First-principles data

formula	symmetry	case	theory	remark	result
Br₅Cs₂HfI	I4mm	+2% biaxial strain in the (110) plane, other dimensions held	HSE06	doubtful	mean electron mass 1.62 electron masses
Ba₂O₅Y₂	P2₁/c	on the lattice of Ba2Bi2O5	r2SCAN	-	extinction coefficient at 589 nm 0.000
MoNbS4	Amm2	-	r2SCAN+D3(BJ)	-	density 4.701 g/cm³; mean distance to the nearest neighbour 2.435 Å
Bi₂Ge₃Se₆	R3m	-	r2SCAN+rVV10	-	density of states within about 0.4 eV of the Fermi level 0.170 states/eV per atom
CuGa₂PSe₂	I-4m2	-	HSE06	-	calculated smallest direct gap 1.313 eV
Nb4Se3S5	Cm	Cm order with 58% unlike pairs	HSE06+D3(BJ)	doubtful: it includes the strain energy of another functional's geometry	energy of formation -1.09 eV per atom
Mg₂Pd₉Sc	R-3m	-	MACE-MPA-0 (machine-learned potential)	-	bulk modulus 121 GPa
B₄Ta₃	Immm	+2.4% biaxial strain in the (001) plane	MACE-MPA-0 (machine-learned potential)	-	energy relative to the unstrained cell 24.07 meV/atom; mean in-plane stress, positive in tension 14.88 GPa
Ti3Nb3Pb2	R32	on the lattice of Ti3Nb3Pt2	PBEsol	-	density of states within about 0.2 eV of the Fermi level 1.396 states/eV per atom
NbS₆SnZr	P-31c	-	LDA	-	density of states within about 0.4 eV of the Fermi level 0.258 states/eV per atom
Sr3PtIn3Sn2	P-62m	+0.5% uniaxial strain along [0001]	r2SCAN	-	density of states within about 0.2 eV of the Fermi level 0.371 states/eV per atom
FeN₂Ti₇	Fm-3m	-	HSE06	not the ground state; doubtful	bulk modulus 172 GPa
PdPt₃Sn₂Y₂	P3m1	on the lattice of Y2Pt3PdGa2	r2SCAN	-	density of states within about 0.2 eV of the Fermi level 0.387 states/eV per atom; shear modulus (Hill average) 65.78 GPa; Young's modulus (Hill average) 177.1 GPa; elastic constant C11 315.9 GPa; elastic constant C12 192.6 GPa; elastic constant C13 135.5 GPa
Mn2Cd5Ga	Pbam	on the lattice of Mn2Zn5Ga	PET-OMat-S (machine-learned potential)	-	shear modulus (Hill average) 71.02 GPa; Young's modulus (Hill average) 197.1 GPa; Poisson's ratio (Hill average) 0.387; longitudinal speed of sound in a polycrystal 5.884 km/s; transverse speed of sound in a polycrystal 2.523 km/s; elastic Debye temperature 353.9 K
LaPS	Pnma	-1.5% uniaxial strain along [100]	r2SCAN	-	volume 23.1 Å³ per atom
Br₂Cl₄Na₂Te	I4/mmm	-	OFR2	-	energy of formation -1.09 eV per atom